Q: What does r2SCAN give for the Fe$_{13}$Rh$_{3}$ (212) surface (No. 123)?
A: The surface energy σ is 2.6 J/m².

Task: estimate the r2SCAN result for the Co$_{2}$GaSn (211) surface (No. 225).
Answer: surface energy σ 1.3 J/m²